First-principles data

| crystal | space group | case | theory | mean atomic volume [A^3/atom] |
|---|---|---|---|---|
| ordered Sn0.375Ge0.25Si0.375 | P3m1 | 1 GPa | DFT (r2SCAN) | 25.6 |